SOGGA11 run on Cu4ReTe3Se in Cm, with the lattice vectors of Cu4MnTe3Se finished: net magnetic moment μ = 0.00 Bohr magnetons per atom
PBEsol run on TiCr2NbO8 in C222, at 6 GPa finished: net magnetic moment μ = 0.42 Bohr magnetons per atom
HSEsol run on Zr2CrMnCo2 in Cmcm, (100)-plane biaxial strain: +3% finished: net magnetic moment μ = 1.16 Bohr magnetons per atom
BLYP run on Mn2NiGa3 in P4/mmm finished: net magnetic moment μ = 0.75 Bohr magnetons per atom
PBEsol run on Fe4Cd3Ge in P4/mmm finished: net magnetic moment μ = 0.91 Bohr magnetons per atom
MS2 run on CoPtCu3Al3 in P4mm, with the lattice vectors of CoPtNi3Al3 finished: net magnetic moment μ = 0.08 Bohr magnetons per atom
PBEsol run on GdMnRuSn2 in I-4m2 finished: net magnetic moment μ = 0.81 Bohr magnetons per atom
AM05 run on CoFe3Ni4 in P4/mmm, [100]–[001] shear strain: +1.5% finished: net magnetic moment μ = 1.48 Bohr magnetons per atom
r²SCAN run on PrScSb in I4/mmm finished: net magnetic moment μ = 1.34 Bohr magnetons per atom
r2SCAN+SOC run on Mn2Co4AlGe in P4/mmm, +3% uniaxial deformation along [001] finished: net magnetic moment μ = 1.15 Bohr magnetons per atom
LDA run on ScHfIrCo in F-43m, (110)-plane biaxial strain: -1% finished: net magnetic moment μ = 0.06 Bohr magnetons per atom
r²SCAN run on Co2Pd2Cu3 in Imm2, with the lattice vectors of Co2Pd2Ni3 finished: net magnetic moment μ = 0.62 Bohr magnetons per atom